formula; case; theory; remark; result
uncovered (0001) face of ruthenium; "C atom (bonded to 2 H and 2 C; one of 2 alike) of intact adsorbed BuPO3H2, adsorbed at a surface density of 0.63 × 10¹⁴ per cm²"; PBEsol ΔSCF on r2SCAN+rVV10 geometries; its lab check passed, but had no case like this; C 1s binding energy (referenced to the Fermi level, calibrated to one measured line) 284.39 eV
β-Si3N4(10-10) with 4.5 NH2 and 4.5 NH per nm²; "C atom (bonded to 3 H and Al; C-Al 2.01 Å; one of 2 alike) of intact adsorbed AlMe3, coverage 0.76 per nm²"; r2SCAN ΔSCF on r2SCAN+rVV10 geometries; its lab check passed, but had no case like this; C 1s core-level binding energy (CLBE, from the surface's pre-adsorption vacuum level, aligned to one measured peak) 287.43 eV
amorphous SiO2 after drying, with 1.4 free OH/nm² and exposed, strained Si centers; C atom (bonded to 2 H and 2 C) of intact adsorbed (3-aminopropyl)triethoxysilane, adsorbed at a surface density of 0.69 × 10¹⁴ per cm²; r2SCAN ΔSCF on r2SCAN+rVV10 geometries; "its lab check passed, but had no case like this; one small patch, and a learned potential made the glass; the surface is metastable, as it has a lower form"; C 1s core-level binding energy (CLBE, from the surface's pre-adsorption vacuum level, aligned to one measured peak) 291.04 eV
bare Ge(100) p(2×2) surface with tilted dimers; "C atom (bonded to 2 F and C, and to Ge of the surface; C-F 1.36 to 1.37 Å, C-C 1.50 Å, C-surface Ge 2.03 Å) of intact adsorbed hexafluorobutadiene, adsorbed at a surface density of 0.78 × 10¹⁴ per cm²"; HSE06 ΔSCF on r2SCAN+rVV10 geometries; its lab check passed, but had no case like this; C 1s core-level binding energy (CLBE, from the surface's pre-adsorption vacuum level, aligned to one measured peak) 293.60 eV
0.5 ML O(3-fold hollow)/Mo(110)-(2×1); "C atom (in C4H9O; bonded to 3 H and C; one of 3 alike) of reacted Hf(OtBu)4 (split into C12H27HfO3 (on O) and C4H9O (on Mo)), adsorbed at a surface density of 0.55 × 10¹⁴ per cm²"; PBEsol ΔSCF on r2SCAN+rVV10 geometries; "its lab check passed, but had no case like this; other products may be lower"; C 1s binding energy (referenced to the Fermi level, calibrated to one measured line) 284.25 eV
hydroxylated (-111) surface of monoclinic HfO2 with 2.3 terminal and 2.3 bridging OH groups per nm²; "C atom (bonded to O and Co; C-O 1.16 Å, C-Co 1.73 Å) of intact adsorbed Co(CO)3(NO), adsorbed at a surface density of 0.76 × 10¹⁴ per cm²"; PBEsol ΔSCF on r2SCAN+rVV10 geometries; "its lab check passed, but had no case like this; a bond of the surface opens; less sure, as electrons probably drifted into a level that the hole pulls down"; C 1s core-level binding energy (CLBE, from the surface's pre-adsorption vacuum level, aligned to one measured peak) 291.94 eV
clean m-ZrO2(-111); C atom (bonded to 2 O, and to O and Zr of the surface) of intact adsorbed CO2, adsorbed at a surface density of 0.75 × 10¹⁴ per cm²; HSE06 ΔSCF on r2SCAN+rVV10 geometries; "its lab check passed, but had no case like this; less sure, as electrons probably drifted into a level that the hole pulls down"; C 1s core-level binding energy (CLBE, from the surface's pre-adsorption vacuum level, aligned to one measured peak) 294.86 eV
ZnO(0001) (wurtzite, hydroxylated, 5.6 bridging OH/nm²); "C atom (in C4H10Al; bonded to 2 H, C and Al; C-C 1.54 Å, C-Al 2.07 Å) of reacted AlEt3 (split into C4H10Al (on O) and C2H5 (on Zn)), adsorbed at a surface density of 0.92 × 10¹⁴ per cm²"; r2SCAN ΔSCF on r2SCAN+rVV10 geometries; "its lab check passed, but had no case like this; the slab has an unscreened polarization field; the slab's own field lowers the top's lines by roughly 0.2 eV against the substrate's; other products may be lower"; C 1s core-level binding energy (CLBE, from the surface's pre-adsorption vacuum level, aligned to one measured peak) 287.14 eV
4H-SiC (11-20), clean; C atom (bonded to 2 H, O and C) of intact adsorbed EtOH, adsorbed at a surface density of 0.93 × 10¹⁴ per cm²; PBEsol ΔSCF on r2SCAN+rVV10 geometries; "at best metastable, as a reacted form is lower; less sure, as electrons probably drifted into a level that the hole pulls down"; "C 1s core-level binding energy (CLBE, from the surface's pre-adsorption vacuum level, aligned to one measured peak) 292.17 eV; C 1s chemical shift referenced to the substrate's own C 1s line 4.07 eV"
uncovered (111) face of aluminum; "C atom (in CO; bonded to O, and to Al of the surface) of the adsorbed product of the step W(CO)6 → W(CO)5* + CO*, adsorbed at a surface density of 0.91 × 10¹⁴ per cm²"; PBEsol ΔSCF on r2SCAN+rVV10 geometries; "its lab check passed, but had no case like this; the product may have lower forms"; C 1s binding energy (referenced to the Fermi level, calibrated to one measured line) 285.85 eV
amorphous Al2O3 with 7.2 OH per nm²; "C atom (bonded to O and 3 C; one of 4 alike) of intact adsorbed Hf(OtBu)4, coverage 0.45 per nm²"; r2SCAN ΔSCF on r2SCAN+rVV10 geometries; "its lab check passed, but had no case like this; one small patch, and a learned potential made the glass; the surface is metastable, as it has a lower form; partly dissociated, with a bond stretched by over 18%; a bond of the surface opens"; C 1s core-level binding energy (CLBE, from the surface's pre-adsorption vacuum level, aligned to one measured peak) 291.37 eV
hydroxylated hexagonal La2O3(0001), with 10.0 OH per nm²; "C atom (in C2H5Al; bonded to 2 H, C and Al) of the adsorbed product of the step O-H* + O-AlEt2* → (O)2AlEt* + C2H6 (earlier: AlEt3 monomer binds at O-H and loses Et as C2H6), coverage 0.83 per nm²"; HSE06 ΔSCF on r2SCAN+rVV10 geometries; "its lab check passed, but had no case like this; one of several forms of this termination; the surface is metastable, as it has a lower form; the product may have lower forms; a little less sure, as it converged slowly"; C 1s core-level binding energy (CLBE, from the surface's pre-adsorption vacuum level, aligned to one measured peak) 287.33 eV
F/Si(100)-(2×1) (1 ML, one F per dimer atom); "C atom (bonded to 3 H and N; C-N 1.44 Å; one of 6 alike) of intact adsorbed Zr(NMe2)4, adsorbed at a surface density of 0.85 × 10¹⁴ per cm²"; PBEsol ΔSCF on r2SCAN+rVV10 geometries; "its lab check passed, but had no case like this; at best metastable, as a reacted form is lower"; C 1s core-level binding energy (CLBE, from the surface's pre-adsorption vacuum level, aligned to one measured peak) 291.48 eV